Computed values

[harmonic transition-state theory on optB88-vdW//rev-vdW-DF2] elementary step Rh(CH2CHCH2)(CO)2* → Rh(CH2CHCH)(CO)2* + H* on NH-covered Rh(111) with 6.0 preadsorbed NH per nm², cell cross-section 1.01 nm^2 (remark: the same calculation in rev-vdW-DF2 missed its lab check on clean surfaces' barriers; the layer rearranges into a higher form than its reference, and a lower one may exist; may be too fast, as any rise to the separated fragments isn't counted): log10 of the rate constant of the forward reaction in s⁻¹ at 200 °C = 3.4, log10 of the rate constant of the forward reaction in s⁻¹ at 300 °C = 5.0, log10 of the rate constant of the forward reaction in s⁻¹ at 400 °C = 6.2, decadic logarithm of the reactive sticking coefficient at 300 °C in the absence of blocking by the layer = 0.0
[harmonic transition-state theory on r2SCAN+rVV10//rev-vdW-DF2] dissociation of adsorbed CO2 into adsorbed CO and O on Ir(100) (remark: the same calculation in rev-vdW-DF2 missed its lab check on barriers): log10 of the rate constant of the forward reaction in s⁻¹ at 200 °C = 11.8, log10 of the rate constant of the forward reaction in s⁻¹ at 300 °C = 12.2, log10 of the rate constant of the forward reaction in s⁻¹ at 400 °C = 12.4, log10 of the reverse rate coefficient in s⁻¹ per surface site at 300 °C, for unit coverages of the reacting species = 3.3, log10 of the reaction probability per gas-surface collision at 300 °C = -0.1
[harmonic transition-state theory on rev-vdW-DF2] dissociation of adsorbed ZnCl2 into adsorbed ZnCl and Cl on Zn-precovered Ru(0001) (15.7 Zn atoms per nm²), cell cross-section 1.02 nm^2 (remark: this method missed its lab check on clean surfaces' barriers): log10 of the rate constant of the forward reaction in s⁻¹ at 200 °C = 12.0, log10 of the rate constant of the forward reaction in s⁻¹ at 300 °C = 12.1, log10 of the rate constant of the forward reaction in s⁻¹ at 400 °C = 12.1, log10 of the reverse rate coefficient in s⁻¹ per surface site at 300 °C, for unit coverages of the reacting species = 10.8, log10 of the reaction probability per gas-surface collision at 300 °C = 0.0
[harmonic transition-state theory on optB88-vdW//rev-vdW-DF2] reaction SiH3N(CH3)2* → N(CH3)2* + SiH3* on Si-terminated CoSi2(111) precovered with 6.3 CH2CHCH2 per nm², cell cross-section 1.12 nm^2 (remark: the same calculation in rev-vdW-DF2 missed its lab check on clean surfaces' barriers; the surface itself rearranges; the barrier may be too high, as the path starts above the reactants' lowest state; the layer rearranges into a higher form than its reference, and a lower one may exist; the search may have missed a lower arrangement of the layer; the barrier may be too low, as DFT didn't follow the whole path; a lower path may have been missed; may be too fast, as any rise to the separated fragments isn't counted): log10 of the rate constant of the forward reaction in s⁻¹ at 200 °C = -66.0, log10 of the rate constant of the forward reaction in s⁻¹ at 300 °C = -53.0, log10 of the rate constant of the forward reaction in s⁻¹ at 400 °C = -43.8
[harmonic transition-state theory on r2SCAN+rVV10//rev-vdW-DF2] surface reaction cyclo[CH2CH2CH2CH2CH2CH2]* -> cyclo[CH2CH2CH2CH2CH2CH]* + H* on the (110) face of tetragonal MoSi2, Mo/Si-terminated (remark: the same calculation in rev-vdW-DF2 missed its lab check on barriers): log10 of the rate constant of the forward reaction in s⁻¹ at 200 °C = 1.8, log10 of the rate constant of the forward reaction in s⁻¹ at 300 °C = 3.7, log10 of the rate constant of the forward reaction in s⁻¹ at 400 °C = 5.0, log10 of the reverse rate coefficient in s⁻¹ per surface site at 300 °C, for unit coverages of the reacting species = 7.3, log10 of the reaction probability per gas-surface collision at 300 °C = -6.0
[harmonic transition-state theory on r2SCAN+rVV10//rev-vdW-DF2] fragmentation of surface-bound Al(CH3CH(CH2)CH3)3Cl into Al(CH3CH(CH2)CH3)2Cl and CH3CH(CH2)CH3 adsorbates on the aluminum-terminated (100) face of NiAl (remark: the same calculation in rev-vdW-DF2 missed its lab check on barriers): log10 of the rate constant of the forward reaction in s⁻¹ at 200 °C = 7.9, log10 of the rate constant of the forward reaction in s⁻¹ at 300 °C = 8.9, log10 of the rate constant of the forward reaction in s⁻¹ at 400 °C = 9.5, log10 of the reverse rate coefficient in s⁻¹ per surface site at 300 °C, for unit coverages of the reacting species = -1.5
[harmonic transition-state theory on r2SCAN+rVV10//rev-vdW-DF2] Al(iPr-amd)(C2H5)2* → Al(C2H5)2* + iPr-amd* on the Al-terminated Ni2Al3(10-11) surface, iPr-amd: N,N'-diisopropylacetamidinate (remark: the same calculation in rev-vdW-DF2 missed its lab check on barriers; no saddle was found on the path): log10 of the rate constant of the forward reaction in s⁻¹ at 200 °C = 6.1, log10 of the rate constant of the forward reaction in s⁻¹ at 300 °C = 7.7, log10 of the rate constant of the forward reaction in s⁻¹ at 400 °C = 8.9, log10 of the reverse rate coefficient in s⁻¹ per surface site at 300 °C, for unit coverages of the reacting species = 0.6, log10 of the reaction probability per gas-surface collision at 300 °C = 0.0
[harmonic transition-state theory on optB88-vdW//rev-vdW-DF2] the reaction Ru(EtCp)* → Ru* + (EtCp)* on Al/Ru-terminated RuAl(110) (remark: the same calculation in rev-vdW-DF2 missed its lab check on barriers; DFT didn't follow the whole path): log10 of the rate constant of the forward reaction in s⁻¹ at 200 °C = -7.0, log10 of the rate constant of the forward reaction in s⁻¹ at 300 °C = -3.4, log10 of the rate constant of the forward reaction in s⁻¹ at 400 °C = -0.9, log10 of the reverse rate coefficient in s⁻¹ per surface site at 300 °C, for unit coverages of the reacting species = 6.2
[harmonic transition-state theory on r2SCAN+rVV10//rev-vdW-DF2] CH2CC(ads) → CHCC(ads) + H(ads) on Ti5Si3(0001) with mixed Si/Ti termination (remark: the same calculation in rev-vdW-DF2 missed its lab check on barriers; run without spin, with rev-vdW-DF2's change with spin added; the program warned about an electronic state): log10 of the rate constant of the forward reaction in s⁻¹ at 200 °C = 3.7, log10 of the rate constant of the forward reaction in s⁻¹ at 300 °C = 5.3, log10 of the rate constant of the forward reaction in s⁻¹ at 400 °C = 6.4, log10 of the reverse rate coefficient in s⁻¹ per surface site at 300 °C, for unit coverages of the reacting species = -6.1
[harmonic transition-state theory on RPBE//rev-vdW-DF2] splitting of surface-bound CH3N(CH2)CHC(CH2)O into surface-bound CH3N(CH)CHC(CH2)O and one hydrogen adatom on the nickel/silicon-terminated (010) face of NiSi (b the shortest axis, c the longest): log10 of the rate constant of the forward reaction in s⁻¹ at 200 °C = 1.2, log10 of the rate constant of the forward reaction in s⁻¹ at 300 °C = 3.4, log10 of the rate constant of the forward reaction in s⁻¹ at 400 °C = 4.9, log10 of the reverse rate coefficient in s⁻¹ per surface site at 300 °C, for unit coverages of the reacting species = 4.4
[harmonic transition-state theory on rev-vdW-DF2] reaction Al(C2H5)2(acac)* → Al(C2H5)(acac)* + C2H5* on Al/Cu-terminated η2-CuAl(001) (axes b < c < a), acac: acetylacetonate (remark: this method missed its lab check on barriers; the saddle has no imaginary mode on a rigid slab): log10 of the rate constant of the forward reaction in s⁻¹ at 200 °C = 6.4, log10 of the rate constant of the forward reaction in s⁻¹ at 300 °C = 7.4, log10 of the rate constant of the forward reaction in s⁻¹ at 400 °C = 8.0, log10 of the reverse rate coefficient in s⁻¹ per surface site at 300 °C, for unit coverages of the reacting species = 1.3, log10 of the reaction probability per gas-surface collision at 300 °C = 0.0
[harmonic transition-state theory on rev-vdW-DF2] decomposition (CH3)2NNH2* → N(CH3)2* + NH2* at 2.3 (EtCp) nm⁻² precoverage on Mo(110), cell cross-section 1.75 nm^2 (remark: this method missed its lab check on clean surfaces' barriers; may be too fast, as any rise to the separated fragments isn't counted): log10 of the rate constant of the forward reaction in s⁻¹ at 200 °C = 8.8, log10 of the rate constant of the forward reaction in s⁻¹ at 300 °C = 9.4, log10 of the rate constant of the forward reaction in s⁻¹ at 400 °C = 9.9